Calculated properties

When the neutral iridium vacancy in SrMg8Ir4 (space group #139) (supercell size: 52 atoms, reference: pure elements) is calculated with optB88-vdW (remark: doubtful: it includes the strain energy of another functional's geometry), the E_f is 1.85 eV.
We ran GGA-PBEsol on the neutral titanium vacancy (site 5 of 5) in Ti5NbC2N4 (space group #156) (supercell size: 48 atoms, reference: pure elements) and found that its E_f is 6.41 eV.
When a neutral sulfur interstitial in Zn6S2SeTe3 (space group #8) (supercell size: 36 atoms, reference: pure elements) is calculated with optB86b-vdW (remark: doubtful: it includes the strain energy of another functional's geometry), the E_f is 0.53 eV.
When the neutral copper vacancy in Nb2CuZn3 (space group #194) (supercell size: 36 atoms, reference: pure elements) is calculated with BEEF-vdW (remark: doubtful: it includes the strain energy of another functional's geometry), the E_f is 1.42 eV.
When a neutral Si interstitial in LaZnSi (space group P63/mmc) (36-atom cell, from the pure elements) is calculated with r2SCAN+SOC (remark: doubtful: it includes the strain energy of another functional's geometry), the E_f is 1.06 eV.
When the neutral niobium vacancy (site 1 of 3) in NbVC (space group #156) (supercell size: 36 atoms, reference: pure elements) is calculated with r2SCAN-L (remark: doubtful: it includes the strain energy of another functional's geometry), the E_f is 4.20 eV.
We ran MS2 on the neutral silicon vacancy in YSiO (space group #166) (supercell size: 24 atoms, reference: pure elements) (remark: doubtful: it includes the strain energy of another functional's geometry) and found that its E_f is 2.31 eV.
When the neutral copper vacancy (4-fold site) in Ba2MgCu3As4 (space group #115) (supercell size: 30 atoms, reference: pure elements) is calculated with SevenNet-l3i5 (machine-learned potential), the E_f is 0.32 eV.
When a neutral bismuth-on-lanthanum antisite defect in LaBiO2Te (space group #107) (supercell size: 25 atoms, reference: pure elements) is calculated with r2SCAN+rVV10, the E_f is 5.71 eV.
We ran GGA-PBEsol on the neutral helium interstitial in TiMn2 (space group #227) (24-site supercell, μ_Mn at the Mn-rich limit) and found that its E_f is 3.82 eV.
When the neutral strontium vacancy (3-fold site) in Sr2HgPBi (space group #11) (supercell size: 30 atoms, reference: pure elements) is calculated with HSE06 (remark: doubtful: it includes the strain energy of another functional's geometry), the E_f is 4.44 eV.
We ran GGA-PBEsol on the neutral silicon vacancy (site 2 of 3) in Sr2Pt3AuSi4 (space group #115) (supercell size: 40 atoms, reference: pure elements) and found that its E_f is 1.75 eV.
We ran r²SCAN on the neutral magnesium vacancy in CaMgF4 (space group #15) (supercell size: 24 atoms, reference: pure elements) and found that its E_f is 13.35 eV.
When the neutral molybdenum vacancy (site 1 of 3) in NbMo3S4Se4 (space group #25) (supercell size: 24 atoms, reference: pure elements) is calculated with rVV10, the E_f is 5.09 eV.
When the neutral tantalum vacancy in TiTaWRu (space group #99) (supercell size: 32 atoms, reference: pure elements) is calculated with HSE06 (remark: doubtful: it includes the strain energy of another functional's geometry), the E_f is 5.07 eV.
When a neutral As vacancy (site 1 of 2) in Al7P5As2 (space group R3m) (56-atom cell, from the pure elements) is calculated with GGA-PBEsol, the E_f is 3.60 eV.